Compound, Functional, Remark, Result
P on Se's site in free-standing monolayer WSe2 (2H) under 2% biaxial tension, rev-vdW-DF2, -, most stable charge with Fermi level in mid gap -1 e
W substituting for Hf next to a S vacancy in free-standing monolayer 1T-HfS2, dielectric-dependent range-separated hybrid r2SCAN, a further charge may be stable, most stable charge with Fermi level in mid gap 1 e; highest stable charge 2 e; lowest stable charge -1 e
free-standing 2H-MoTe2 ML with W at one Mo site and an H atom adsorbed beside it, dielectric-dependent range-separated hybrid r2SCAN, -, most stable charge with Fermi level in mid gap 1 e; highest stable charge 1 e; lowest stable charge -1 e